HSE06 run on WCuIrRh (space group I4̄m2, No. 119) (remark: without LO-TO splitting) finished: highest zone-center phonon = 230 cm-1
PET-MAD-S 1.6+D3(BJ) (machine-learned potential) run on Zr₂PbGeS₆Se₂ (space group Cm, No. 8), +0.5% biaxial strain in the (100) plane (remark: without LO-TO splitting) finished: highest zone-center phonon = 526 cm-1
MACE-MPA-0 (machine-learned potential) run on LuSbO4 (space group I41/a) (remark: without LO-TO splitting) finished: highest zone-center phonon = 700 cm-1
MACE-MPA-0 (machine-learned potential) run on Ru₂CuNi (space group P4mm, No. 99) (remark: without LO-TO splitting) finished: highest zone-center phonon = 220 cm-1
PBEsol run on Ba₃La₄O₉ (space group R3, No. 146) (remark: without LO-TO splitting) finished: highest zone-center phonon = 590 cm-1
PET-OMAD-S (machine-learned potential) run on ZrV₂B₆ (space group P6/mmm, No. 191) (remark: without LO-TO splitting) finished: highest zone-center phonon = 977 cm-1
PBEsol run on Hg2CuTi-type Ti₂CoSi, on the lattice of Ti2CoGa (remark: without LO-TO splitting) finished: highest zone-center phonon = 318 cm-1
PET-OMat-S (machine-learned potential) run on B₅N₄Sb (space group Imm2, No. 44), on the lattice of B5N4As (remark: without LO-TO splitting) finished: highest zone-center phonon = 1115 cm-1
PET-MAD-S 1.6 (machine-learned potential) run on Hf₃Rh₂Pt (space group P4/mmm, No. 123) (remark: without LO-TO splitting) finished: highest zone-center phonon = 149 cm-1
r²SCAN run on ordered Mg₀.₈Zn₀.₂Se (space group R3m, No. 160) (remark: without LO-TO splitting) finished: highest zone-center phonon = 336 cm-1
LDA run on PtAu4 (space group I4/m), +1.5% biaxial strain in the (100) plane (remark: without LO-TO splitting) finished: highest zone-center phonon = 167 cm-1
PET-OMAD-S (machine-learned potential) run on TaW3 (space group Immm), +1% biaxial strain in the (001) plane (remark: without LO-TO splitting) finished: highest zone-center phonon = 206 cm-1